First-principles data

r²SCAN gives AmB₄O₈ (C2/c, No. 15) an other spins edge below the valence band top of 0.35 eV and an other spins edge above the conduction band bottom of 2.19 eV.
r²SCAN predicts that MnCaSe₂ (P-3m1, No. 164) has an electron density of states mass of 1.2 m_e, an effective density of conduction states at 300 K of 3.3e+19 per cm³, a distance to the next conduction band of its spin of 0.00 eV, a hole mass of 1.0 m_e, a hole density of states mass of 2.1 m_e and an effective density of valence states at 300 K of 7.7e+19 per cm³.
r²SCAN predicts that AlGa₃Sr₂ (P-6m2, No. 187) has an absorption of a small sphere in water (400 to 700 nm) of 16 μm²/μm³ and an absorption of a small sphere in water (700 to 1350 nm) of 5.2 μm²/μm³.
r²SCAN gives inverse perovskite InTb₃N a wavelength (dip in reflectance) of 480 nm and a reflectance (dip in reflectance) of 48 %.
r²SCAN predicts that ThCe₅N₆ (C2/m, No. 12) has a magnetisation of 0.22 T and a spin polarisation at Fermi level of 64 %.
r²SCAN+U predicts that TlMnO3 (C2/c) has a nearest neighbours (Mn–O) of 1.93 Å and a nearest neighbours (Tl–O) of 2.14 Å.
r²SCAN+U gives Co₂O₃ (R-3, No. 148) a hole mass (in the ab plane) of 4.6 m_e and a hole mass (along c) of 9.6 m_e.
r²SCAN+U+rVV10 predicts that CrGe₂F₆ (C2/c, No. 15) has a field gradient Vzz (Cr) of 8.64 ×10²¹ V/m², a field gradient's asymmetry (Cr) of 0.12, a quadrupole coupling size (Cr) of 31.3 MHz, a highest NQR line (Cr) of 15.7 MHz, a field gradient Vzz (Ge) of -19.6 ×10²¹ V/m² and a field gradient's asymmetry (Ge) of 0.63.